## NbWTiC3 (Cm)
HSE06 results
remark: doubtful: it includes the strain energy of another functional's geometry
energy of formation: -0.19 eV/atom

## Ba3SrSSe3 (Pmmm)
r2SCAN+D3(BJ)-ATM results
energy of formation: -2.42 eV/atom

## Hg4Te3S (P-43m)
WC results
energy of formation: -0.18 eV/atom

## Pb4SSe2Te (P4mm)
rMS-RPBEl results
remark: doubtful: it includes the strain energy of another functional's geometry
energy of formation: -0.39 eV/atom

## AgSbTe (C2/c)
PBEsol+D3(BJ) results
remark: doubtful: it includes the strain energy of another functional's geometry
energy of formation: 0.10 eV/atom

## SrAg2Sn2 (I4/mmm)
PBEsol results
energy of formation: -0.40 eV/atom

## Ca2CuGa (Fm-3m)
HSE06 results
energy of formation: -0.21 eV/atom

## VCrNi8 (P4/m)
BEEF-vdW results
energy of formation: -0.08 eV/atom

## SnGeO4 (Pnc2)
PBEsol results
energy of formation: -1.69 eV/atom

## CaAg2In (Fm-3m)
PBEsol results
energy of formation: -0.31 eV/atom

## Nb4B2SnP (P-6m2)
SevenNet-l3i5 (machine-learned potential) results
energy of formation: -0.62 eV/atom

## TlAlPAs (R3m)
HSE06 results
energy of formation: -0.23 eV/atom

## In4GaP4Bi (Imm2)
HSE06 results
energy of formation: -0.24 eV/atom

## CaCdSn2O6 (Imm2)
SevenNet-0+D3(BJ) (machine-learned potential) results
energy of formation: -1.96 eV/atom

## TiB2 (titanium diboride) (I41/amd)
r2SCAN results
energy of formation: -1.10 eV/atom
experimental value: TiB2 (P6/mmm): formation enthalpy -323.8 kJ/mol (298 K)

## YZn2SbO6 (R3)
PBEsol results
energy of formation: -2.02 eV/atom